{"formula": "gaseous CrCl2", "case": "name: chromium dichloride", "xc": "ωB97X-D3(BJ)", "ZPE [eV]": 0.057}